## Y$_6$InBiCO [F-43m]
BEEF-vdW results
average volume per atom: 23.0 Å³/atom

## In2Al2P3As [R3m], on the lattice of In2Ga2P3As
PET-OMat-S (machine-learned potential) results
remark: without LO-TO splitting
ω$_{max}$(Γ): 421 1/cm

## Be$_2$Mg$_3$Se$_5$ [R3m]
r2SCAN results
ΔH$_f$: -1.17 eV atom⁻¹

## CsHF [C2/m], uniaxially strained by -0.75% along [100]
vdW-DF3-opt1 results
calculated lowest direct bandgap: 5.536 eV